Nb2IrPtSi2 (P21/c), 2 + 2 superlattice by PET-OMat-S (machine-learned potential) => bulk modulus 228 GPa
Mn$_3$Fe$_3$Ge$_2$ (Pmmm, orthorhombic), 1 + 1 superlattice by PET-OMat-S (machine-learned potential) => bulk modulus 196 GPa
K$_2$ZnCdF$_6$ (P4/mmm, tetragonal), 1 + 1 superlattice by SevenNet-0 (machine-learned potential) => bulk modulus 59 GPa
Cu3MoNi3Ta (P-6m2, #187), 1 + 1 superlattice by MACE-MPA-0 (machine-learned potential) => bulk modulus 176 GPa
GdDyH$_6$ (P$\bar{6}$m2, hexagonal), 1 + 1 superlattice by MACE-MPA-0 (machine-learned potential) => bulk modulus 90 GPa
Y$_3$Ru$_2$Cd (P4/mmm, tetragonal) by PET-OMAD-S (machine-learned potential) => bulk modulus 86 GPa
K$_2$AlInSb$_2$ (P2/m, monoclinic), 2 + 2 superlattice by PET-OMAD-S (machine-learned potential) => bulk modulus 22 GPa
YAgTe$_2$ (P$\bar{3}$m1, trigonal) by PET-OMat-S (machine-learned potential) => bulk modulus 46 GPa
VRuCoPt (Pmmm) by MACE-MPA-0 (machine-learned potential) => bulk modulus 251 GPa
CsKTlGaPb$_2$ (Pmm2, orthorhombic), 1 + 1 superlattice by PET-OMat-S (machine-learned potential) => bulk modulus 15 GPa
Zn$_2$SnGeAs$_4$ (I$\bar{4}$, tetragonal), 1 + 1 superlattice by PET-OMAD-S (machine-learned potential) (remark: doubtful: a label or description may not fit the structure that was computed) => bulk modulus 61 GPa
ZrMnGeC (P$\bar{6}$m2, hexagonal) by PET-OMat-S (machine-learned potential) => bulk modulus 145 GPa
NiGe$_2$ (Pnnm, orthorhombic) by SevenNet-0 (machine-learned potential) => bulk modulus 114 GPa
W$_2$RhCo (P4/mmm, tetragonal) by SevenNet-l3i5 (machine-learned potential) => bulk modulus 329 GPa
Zr$_8$TeSe$_2$S (P2/m, monoclinic), 2 + 2 superlattice by SevenNet-0 (machine-learned potential) => bulk modulus 108 GPa
NaSrZnBi (F$\bar{4}$3m, cubic) by PET-MAD-S 1.6 (machine-learned potential) => bulk modulus 26 GPa